{"formula": "gaseous RhCp2⁻", "case": "triplet, anion of: bis(cyclopentadienyl)rhodium", "xc": "r2SCAN-D4//ωB97X-D3(BJ)", "remark": "the singlet is spin-contaminated, so the true gap is probably about twice this", "electronic energy difference (singlet minus triplet) [eV]": 0.20}
{"formula": "vacancy-compensated N-doped tetragonal HfO₂ (P42/nmc), with N on 3.12% of anion sites and vacancies on 1.56% of O sites", "case": "Hf₃₂O₆₁N₂ supercell, cell shape and volume relaxed to zero stress", "xc": "GGA-PBEsol", "remark": "not checked against measurements; the tetragonal cell is distorted, and is tetragonal only on average; the atoms moved further after the cell was relaxed, which leaves some stress", "short lattice constant of the pseudocubic cell [angstrom]": 5.050, "intermediate axis length of the pseudocubic unit cell [angstrom]": 5.053, "longest edge of the pseudocubic cell [angstrom]": 5.145}
{"formula": "α-cristobalite SiO₂(101) slab terminated by 4.9 single Si–OH groups per nm² of surface", "case": "etch step (*O)3Si(CH3) + HCl(g) → (*O)3SiCl + CH4(g) (HCl replacing CH3), 1.63 nm² surface cell", "xc": "r2SCAN+rVV10", "remark": "charges from the smooth valence density", "net atomic charge of the reacting Si in the TS from Bader analysis [e]": 3.16, "net atomic charge of the reacting C in the TS from Bader analysis [e]": -0.38, "net atomic charge of the reacting Cl in the TS from Bader analysis [e]": -0.71, "net atomic charge of the reacting H in the TS from Bader analysis [e]": 0.02}
{"formula": "gas-phase dissociative ionization e⁻ + Al(acac)3 → Al(acac)2 + acac⁺ (rearranged) + 2 e⁻", "case": "acac: acetylacetonato", "xc": "PBE0-D3(BJ)//ωB97X-D3(BJ)", "remark": "not checked against measurements", "thermochemical reaction threshold ΔE(0 K) [eV]": 12.67}
{"formula": "aluminum on hafnium's site in a stack of monoclinic HfO₂(010) sandwiched between Pt(111) electrodes", "case": "N = 9.4×10¹³ cm⁻², m-HfO₂ site coordinated to 7 O, 10.5 Å from the electrode's outermost plane at interface 2", "xc": "r²SCAN", "remark": "one site in one model; not checked against measurements", "defect formation energy with E_F at the electrode's Fermi level, referenced to bulk fcc Al and hcp Hf [eV]": 3.27}
{"formula": "ZrTiAs", "sg": "I4/mmm", "case": "r2SCAN structure", "xc": "PBEsol + Boltzmann transport with a constant mean free path", "remark": "the same calculation in r2SCAN missed its lab check; so anisotropic that a polycrystal's value can lie far from the mean", "apparent carrier concentration from the magnitude of the mean Hall coefficient at 295 K [×10²² cm⁻³]": 1.30, "Hall mobility per nanometre of carrier mean free path (T = 295 K) [cm² V⁻¹ s⁻¹]": 2.79}
{"formula": "tetragonal WSi₂(110)/TiN(111) CSL heterointerface (N-terminated TiN) with interstitial C", "case": "one solute per 0.71 nm² of interface, lattice-matched at 4:9 surface cells with a 0.2° twist, mismatch strain of 1.2% and 0.4% taken up by TiN", "xc": "r²SCAN", "remark": "this method missed its lab check; an idealized interface, with no sites tried inside the TiN", "Δ(2γ_int) per solute atom in the Rice-Wang model, solute on the TiN fracture surface (negative = embrittling) [eV]": 0.27, "solute-induced change in the work of separation per unit area, with the solute left on the TiN fracture surface [J/m²]": 0.06}
{"formula": "amorphous Al₂O₃ with 7.2 OH/nm²", "case": "reaction [CH3S]* + MoO2Cl2 → Cl* + [CH3S]MoO2Cl at a full inhibitor layer of methanethiol (bound by MeSH + OH* → CH3S* + H2O; 4.5 per nm²), 1.11 nm² supercell", "xc": "r2SCAN+rVV10", "remark": "not checked against measurements; an unconfirmed saddle; one patch of a glass that a learned potential made; the slab has a lower form", "transition-state energy referenced to the reactants at infinite separation [eV]": -0.33, "reaction barrier from the adsorbed state [eV]": 0.81}
{"formula": "aqueous cleavage of the Ge-Ge bond of GeH3-GeH3 (a cluster model of germanium) by HF2⁻", "case": "3 extra explicit H2O, [etchant] = 1 M, direct route, no adduct", "xc": "ωB97M-V/C-PCM//B3LYP-D4", "remark": "this method missed its lab check; no saddle was found, so a constrained structure stands in for it", "Gibbs energy at 25 °C of transition state 1 (Ge–F formation with Ge–Ge scission) with respect to the infinitely separated reactants [kJ mol⁻¹]": 146.7}
{"formula": "pseudomorphic Ni/Ag(111)", "case": "3 ML thick", "xc": "r2SCAN+rVV10", "electron work function [eV]": 4.17, "nearest-neighbor distance from the first layer to substrate Ag [angstrom]": 2.68, "q_Bader per atom (first layer) [e]": 0.07, "abs(m_s) per atom in the topmost layer, Hirshfeld partitioning [μ_B]": 1.02, "first moment of the top layer's d-projected DOS relative to E_F [eV]": -1.77}
{"formula": "gaseous MoF", "case": "name: molybdenum monofluoride", "xc": "CCSD(T)//ωB97X-D3(BJ)", "remark": "not checked against measurements", "vertical IE [eV]": 8.05, "adiabatic ionisation energy [eV]": 8.01, "EA_vert [eV]": 0.93}
{"formula": "aqueous cleavage of the Si-O bond of Si(C2H5)(OH)2-OSiH3 (a cluster model of a low-k film or a silane's monolayer) by water", "case": "extra explicit H2O: 3, medium: pure water, mechanism: associative", "xc": "r2SCAN-D4/SMD//B3LYP-D4", "remark": "this method missed its lab check; the change with temperature is unreliable", "log10 of the per-bond transition state theory rate in s⁻¹ at 80 °C in pure H2O": -3.1, "log10 of the per-bond transition state theory rate in s⁻¹ at 160 °C in pure H2O": -2.0}